TaAg₂Au₈ (Immm); r2SCAN meta-GGA; interband ε2 (3 eV): 12; interband ε2 (5 eV): 5.9
Ruddlesden-Popper Sr₂FeO₄; r2SCAN+U; interband ε2 (0.5 eV): 3.5; interband ε2 (0.75 eV): 2.1; interband ε2 (1 eV): 1.5; interband ε2 (1.25 eV): 0.99; interband ε2 (1.5 eV): 0.78; interband ε2 (2 eV): 1.3
MgNi₆In₈ (R-3); r2SCAN meta-GGA; interband ε2 (0.5 eV): 31; interband ε2 (0.75 eV): 17; interband ε2 (1 eV): 18; interband ε2 (1.25 eV): 16; interband ε2 (1.5 eV): 15; interband ε2 (2 eV): 19
Er₂Ru₃Si₅ (Ibam); r2SCAN meta-GGA; interband ε2 (3 eV): 13; interband ε2 (5 eV): 13
NpRh₃Zn₂ (P-3m1); r2SCAN meta-GGA; interband ε2 (0.5 eV): 55; interband ε2 (0.75 eV): 36; interband ε2 (1 eV): 36; interband ε2 (1.25 eV): 32; interband ε2 (1.5 eV): 24; interband ε2 (2 eV): 26
Hf3Ga (Cmcm); r2SCAN meta-GGA; interband ε2 (3 eV): 11; interband ε2 (5 eV): 8.6
Sr₃Au₂Zn₃ (Cmcm); r2SCAN meta-GGA; interband ε2 (3 eV): 5.2; interband ε2 (5 eV): 3.5
LaZn2Al2 (I4/mmm); r2SCAN meta-GGA; interband ε2 (3 eV): 17; interband ε2 (5 eV): 7.6
Ba₂La₃S₆ (C2/m); r2SCAN+rVV10; interband ε2 (0.5 eV): 0.96; interband ε2 (0.75 eV): 0.27; interband ε2 (1 eV): 0.20; interband ε2 (1.25 eV): 0.47; interband ε2 (1.5 eV): 0.42; interband ε2 (2 eV): 0.96
Pd₄Pt₂Au₃ (C2/m); r2SCAN meta-GGA; interband ε2 (0.5 eV): 115; interband ε2 (0.75 eV): 79; interband ε2 (1 eV): 49; interband ε2 (1.25 eV): 35; interband ε2 (1.5 eV): 27; interband ε2 (2 eV): 18
DyAu₃Al₇ (R-3c); r2SCAN meta-GGA; interband ε2 (0.5 eV): 20; interband ε2 (0.75 eV): 18; interband ε2 (1 eV): 25; interband ε2 (1.25 eV): 31; interband ε2 (1.5 eV): 29; interband ε2 (2 eV): 32
CaScPd₆ (P4/mmm); r2SCAN meta-GGA; interband ε2 (3 eV): 12; interband ε2 (5 eV): 6.9